PBEsol+SOC run on PtSe2Te2V [No. 164] finished: density of electronic states g(E) within roughly 0.2 eV on either side of the Fermi level = 0.546 states/eV per atom, highest spin magnetic moment among all atomic sites = 1.369 μ_B, maximum absolute site-resolved orbital moment m_orb = 0.058 μ_B
DFT-r2SCAN run on Au2CuGa [No. 225], in the unit cell of Au2CuSn finished: density of electronic states g(E) within roughly 0.2 eV on either side of the Fermi level = 0.326 states/eV per atom, ⟨vF⟩ = 10.79 10⁵ m/s
DFT-PBEsol run on GaMn3 [No. 194], under 6 GPa pressure (remark: not the ground state) finished: density of electronic states g(E) within roughly 0.2 eV on either side of the Fermi level = 1.478 states/eV per atom, degree of spin polarisation around EF = 58.44 %, highest spin magnetic moment among all atomic sites = 0.975 μ_B, MCA energy (positive for easy-axis anisotropy) = -0.161 meV/atom, volumetric magnetocrystalline anisotropy Kmc (positive for easy axis, negative for easy plane) = -2.339 MJ/m³, orbital moment of the most magnetic element = 0.002 μ_B; vs measured: GaMn3 (D0_22, I4/mmm) at ambient pressure: ordered moment 3.29 μB (for Mn, 2b site, total magnitude, tilted 21 deg from c-axis, neutron diffraction), magnetic anisotropy constant 1 MJ/m³ (298 K)
DFT-PBEsol run on NiRuSi3Ti [No. 160], in the unit cell of WRuNiSi3 finished: density of electronic states g(E) within roughly 0.2 eV on either side of the Fermi level = 0.490 states/eV per atom
TPSS run on SiW [No. 198], uniaxial [111] strain of +1.5% finished: density of electronic states g(E) within roughly 0.2 eV on either side of the Fermi level = 0.586 states/eV per atom
DFT-PBEsol run on Cs2I6U [No. 225] (remark: doubtful) finished: density of electronic states g(E) within roughly 0.2 eV on either side of the Fermi level = 1.306 states/eV per atom, degree of spin polarisation around EF = 100 %
MVS run on LuScMn4C4 [F222] finished: density of electronic states g(E) within roughly 0.2 eV on either side of the Fermi level = 0.734 states/eV per atom
LDA+SOC run on Al3Hf3Pd2 [No. 189], uniaxial [1-100] strain of -3% finished: density of electronic states g(E) within roughly 0.2 eV on either side of the Fermi level = 0.573 states/eV per atom
r2SCAN+D3(BJ) run on TiMo2S2Se4 [P3m1] finished: density of electronic states g(E) within roughly 0.2 eV on either side of the Fermi level = 0.258 states/eV per atom
rMS-RPBEl run on Co2CuTi3 [No. 123], under +2.25% shear between [001] and [100] finished: density of electronic states g(E) within roughly 0.2 eV on either side of the Fermi level = 1.182 states/eV per atom
DFT-HSE06 run on Ru4TiW3 [No. 139], in the unit cell of Nb3Ru4Ti finished: density of electronic states g(E) within roughly 0.2 eV on either side of the Fermi level = 0.495 states/eV per atom
DFT-r2SCAN run on Ca2GaPd6 [No. 12], uniaxial [100] strain of -2% finished: density of electronic states g(E) within roughly 0.2 eV on either side of the Fermi level = 0.335 states/eV per atom, strain energy Es = 2.528 meV/atom, stress along the uniaxial loading direction (positive for tension) = -2.283 GPa